r²SCAN+U run on NaLi3NiTeO6 (C2, no. 5) finished: CBM effective mass = 0.59 m_0
r²SCAN+U run on GaWMoO6 (Pc, no. 7) finished: CBM effective mass = 3.00 m_0
DFT-r2SCAN run on SrY2PdO5 (P4/mbm, no. 127) finished: CBM effective mass = 4.40 m_0
r²SCAN+rVV10 run on Cs2CaCuBr5 (Cmc21, no. 36) finished: CBM effective mass = 0.38 m_0